Simulation summary

scheelite-type BaWO4 [#88]
functional: DFT-r2SCAN
electron effective mass m_n* (density of states): 4.5 mₑ
effective density of states at the conduction band edge at 300 K: 2.4e+20 cm^-3
ΔE to next CB: 0.00 eV
hole effective mass m_h*: 4.5 mₑ
hole DOS effective mass: 9.3 mₑ
hole effective density of states (Nv) at 300 K: 7.1e+20 cm^-3

Hg3AsS4Cl [#186]
functional: DFT-r2SCAN
electron effective mass m_n* (density of states): 0.68 mₑ
effective density of states at the conduction band edge at 300 K: 1.4e+19 cm^-3
ΔE to next CB: 0.37 eV
hole effective mass m_h*: 2.0 mₑ
hole DOS effective mass: 4.8 mₑ
hole effective density of states (Nv) at 300 K: 2.7e+20 cm^-3

KNaHfBr6 [#163]
functional: r2SCAN+rVV10
electron effective mass m_n* (density of states): 10 mₑ
effective density of states at the conduction band edge at 300 K: 8.3e+20 cm^-3
ΔE to next CB: 0.00 eV
hole effective mass m_h*: 7.0 mₑ
hole DOS effective mass: 15 mₑ
hole effective density of states (Nv) at 300 K: 1.5e+21 cm^-3

K4Ta2S11 [#2]
functional: r2SCAN+rVV10
electron effective mass m_n* (density of states): 4.3 mₑ
effective density of states at the conduction band edge at 300 K: 2.3e+20 cm^-3
ΔE to next CB: 0.04 eV
hole effective mass m_h*: 7.2 mₑ
hole DOS effective mass: 6.7 mₑ
hole effective density of states (Nv) at 300 K: 4.3e+20 cm^-3

Sc3GaO6 [#36]
functional: DFT-r2SCAN
electron effective mass m_n* (density of states): 11 mₑ
effective density of states at the conduction band edge at 300 K: 9.5e+20 cm^-3
ΔE to next CB: 0.00 eV
hole effective mass m_h*: 1.5 mₑ
hole DOS effective mass: 2.0 mₑ
hole effective density of states (Nv) at 300 K: 7.3e+19 cm^-3

TlBiCr2O8 [P-3]
functional: DFT-r2SCAN
electron effective mass m_n* (density of states): 3.1 mₑ
effective density of states at the conduction band edge at 300 K: 1.4e+20 cm^-3
ΔE to next CB: 0.22 eV
hole effective mass m_h*: 4.0 mₑ
hole DOS effective mass: 3.9 mₑ
hole effective density of states (Nv) at 300 K: 2e+20 cm^-3

K2Pd(CO3)2 [#12]
functional: DFT-r2SCAN
electron effective mass m_n* (density of states): 4.3 mₑ
effective density of states at the conduction band edge at 300 K: 2.2e+20 cm^-3
ΔE to next CB: 3.98 eV
hole effective mass m_h*: 4.5 mₑ
hole DOS effective mass: 13 mₑ
hole effective density of states (Nv) at 300 K: 1.1e+21 cm^-3

C12H8Cu3N14O6 [P-1]
functional: r2SCAN+rVV10
electron effective mass m_n* (density of states): 7.6 mₑ
effective density of states at the conduction band edge at 300 K: 5.2e+20 cm^-3
spacing of the two lowest conduction bands in the spin channel of the CBM: 0.01 eV
energy distance to the bottom of the conduction band of opposite spin: 1.33 eV
hole effective mass m_h*: 8.5 mₑ
hole DOS effective mass: 5.2 mₑ

C30H22N2O2S4 [#2]
functional: r2SCAN+rVV10
electron effective mass m_n* (density of states): 12 mₑ
effective density of states at the conduction band edge at 300 K: 9.9e+20 cm^-3
ΔE to next CB: 0.88 eV
hole effective mass m_h*: 3.6 mₑ
hole DOS effective mass: 3.0 mₑ
hole effective density of states (Nv) at 300 K: 1.3e+20 cm^-3

MgSnGe2O6 [C2/c]
functional: DFT-r2SCAN
electron effective mass m_n* (density of states): 1.8 mₑ
effective density of states at the conduction band edge at 300 K: 5.9e+19 cm^-3
ΔE to next CB: 0.82 eV
hole effective mass m_h*: 2.5 mₑ
hole DOS effective mass: 3.2 mₑ
hole effective density of states (Nv) at 300 K: 1.4e+20 cm^-3

BaCu(SeO4)2 [#2]
functional: DFT-r2SCAN
electron effective mass m_n* (density of states): 21 mₑ
effective density of states at the conduction band edge at 300 K: 2.5e+21 cm^-3
spacing of the two lowest conduction bands in the spin channel of the CBM: 1.70 eV
hole effective mass m_h*: 26 mₑ
hole DOS effective mass: 14 mₑ
hole effective density of states (Nv) at 300 K: 1.4e+21 cm^-3

CaMg2VF8 [#65]
functional: r2SCAN+U
electron effective mass m_n* (density of states): 0.35 mₑ
effective density of states at the conduction band edge at 300 K: 5.2e+18 cm^-3
spacing of the two lowest conduction bands in the spin channel of the CBM: 1.03 eV
energy distance to the bottom of the conduction band of opposite spin: 0.21 eV
hole DOS effective mass: 26 mₑ
hole effective density of states (Nv) at 300 K: 3.2e+21 cm^-3

Li3PdIn2O6 [#12]
functional: DFT-r2SCAN
electron effective mass m_n* (density of states): 3.0 mₑ
effective density of states at the conduction band edge at 300 K: 1.3e+20 cm^-3
spacing of the two lowest conduction bands in the spin channel of the CBM: 0.42 eV
hole effective mass m_h*: 5.9 mₑ
hole DOS effective mass: 5.5 mₑ
hole effective density of states (Nv) at 300 K: 3.2e+20 cm^-3

Ba4CaCl10 [R-3m]
functional: r2SCAN+rVV10
electron effective mass m_n* (density of states): 2.1 mₑ
effective density of states at the conduction band edge at 300 K: 7.7e+19 cm^-3
ΔE to next CB: 0.05 eV
hole effective mass m_h*: 6.4 mₑ
hole DOS effective mass: 11 mₑ
hole effective density of states (Nv) at 300 K: 8.6e+20 cm^-3

NaBa2AgH6 [#225]
functional: DFT-r2SCAN
electron effective mass m_n* (density of states): 1.2 mₑ
effective density of states at the conduction band edge at 300 K: 3.1e+19 cm^-3
ΔE to next CB: 0.07 eV
hole effective mass m_h*: 0.39 mₑ
hole DOS effective mass: 0.78 mₑ
hole effective density of states (Nv) at 300 K: 1.7e+19 cm^-3

NaAgAlF6 [#102]
functional: DFT-r2SCAN
electron effective mass m_n* (density of states): 25 mₑ
effective density of states at the conduction band edge at 300 K: 3.1e+21 cm^-3
spacing of the two lowest conduction bands in the spin channel of the CBM: 0.00 eV
hole DOS effective mass: 35 mₑ
hole effective density of states (Nv) at 300 K: 5.2e+21 cm^-3
energy separation to the next valence band of the same spin: 0.00 eV